compound & space group & system & method & remark & result \\
\hline
silicon monotelluride & Cmc21, #36 & 2D slab, 3L & rVV10 & - & VBM depth below vacuum 4.58 eV \\
TiRuO4 & P21/c & (001) surface, 7.3 Å film & r²SCAN & - & surface energy γ 1.52 J/m^2 \\
TiNb2TaC4 & P4/mmm & W substituting for Ti, 25% W & DFT-LDA & - & density of states within about 0.4 eV of the Fermi energy 0.353 states/eV per atom \\
CaPd4Sn2 & I4/mcm & (101) surface, 8.7 Å film & DFT-LDA & doubtful: it includes the strain energy of another functional's geometry & surface energy γ 1.45 J/m^2 \\
K2PbO3 & Cmc21 & Sc substituting for Pb, 1 in 6 & HSE & - & lattice constant a 10.68 Å; lattice parameter b 6.983 Å; c-axis length 5.971 Å; average nearest-neighbor distance at the 5-coordinate dopant site 2.076 Å; relative change in volume per atom -0.798 % \\
Fe5Al6 & C2/m, #12 & point defect Ni_Fe (8-fold site), on 1 of 15 sublattice sites & GGA-PBEsol & - & lattice constant a 7.008 Å; lattice parameter b 11.94 Å; c-axis length 3.989 Å; average nearest-neighbor distance at the 8-coordinate dopant site 2.454 Å; relative change in volume per atom -0.429 % \\
MgAg2MnO4 & P2/m, #10 & point defect V_Ag (q = 0) (site 1 of 2), calculated in a cell of 32 atoms & r²SCAN & - & M_tot per cell 11 μB; maximum local spin moment 2.891 μB \\
LaYSeS & R3m & Hf substituting for Y, 1 in 7 & r2SCAN+SOC & - & substitutional energy 2.23 eV \\
CsKNa2Te2(10-10) slab & P-3m1, #164 & film 4.6 angstroms in thickness & HSE12 & - & calculated min. direct gap 1.794 eV \\
TiAgZn6 & P4/mmm, #123 & point defect Sc_Ti, on 1 of 4 sublattice sites & r2SCAN+SOC & - & density of states within about 0.4 eV of the Fermi energy 0.338 states/eV per atom \\
Ba2Pd6GaAl & R-3 & (11-20) surface, 13.3 Å film & HSE & - & vacuum work function 3.55 eV \\
indium monophosphide & - & point defect Ni_In, on 1 of 16 sublattice sites & PBEsol+DMFT & - & largest persistent d-electron local moment in the paramagnet 0.298 μB; maximum equal-time d-shell moment 1.014 μB \\